Al6As2P3Sb (space group Pmm2, No. 25) | PET-MAD-S 1.6 (machine-learned potential) | polycrystalline shear modulus in the Voigt-Reuss-Hill approximation 40.00 GPa | VRH-averaged elastic modulus E 100.7 GPa | Poisson's ratio (Voigt–Reuss–Hill average) 0.259 | empirical-model Hv 6.041 GPa | isotropic aggregate VP 6.188 km s⁻¹ | transverse sound velocity vt of the polycrystalline aggregate 3.529 km s⁻¹